Simulation summary

| Compound | Symmetry | Case | Theory | Remark | Result | measured |
|---|---|---|---|---|---|---|
| (100) Ni5Pd2 surface | #12 | 12.5 Å film | revPBE | doubtful: it includes the strain energy of another functional's geometry | surface energy γ 1.76 J/m² | - |
| (110) cadmium monoxide surface | #225 | 5.0 Å film | r2SCAN+rVV10 | - | theoretical energy band gap 0.00 eV | bulk CdO (Fm-3m): optical gap = 2.2 eV |
| (100) Hf2CSi surface | #31 | 9.6 Å film | DFT (PBE) | - | near-Fermi-level density of states (DOS, window half-width ≈ 0.2 eV) 0.376 states/eV per atom | - |
| (100) ReNbSi4 surface | #12 | 15.8 Å film | DFT (PBE) | - | mean nearest-neighbor separation 2.547 Å; separation of the film's two opposite outermost atomic planes 14.80 Å; shortest interatomic distance d_min 2.406 Å | - |